Computed values

According to DFT (PBE), cubic Na2YAuCl6 (Fm-3m, no. 225) has a unit-cell edge length a of 10.65 angstrom, a ρ_calc of 2.993 g cm⁻³ and a mean NN distance of 2.854 angstrom.

According to rSCAN, β-tin nitride (P63/m, no. 176) has a m_e* of 0.11 mₑ.

At the DFT (PBEsol) level, Ga6AlAs6Sb (Cm) shows a formation energy per atom of -0.3 eV/atom.

At the GW (G0W0@PBE) level, cubic TiPdSi (F-43m, no. 216) shows a computed VBM–CBM gap of 1.0 eV.